DFT results

1. SrZnIn₂ in Cmcm, #63: DFT-r2SCAN cell volume per atom 26.5 Å3/atom
2. La₂Ni₄AgSi₃ in P4̄m2, #115: DFT-r2SCAN lightness in the CIE L*a*b* color space 77, CIELAB red-green coordinate a* -2, yellowness (b*) 8, CIELAB chroma 8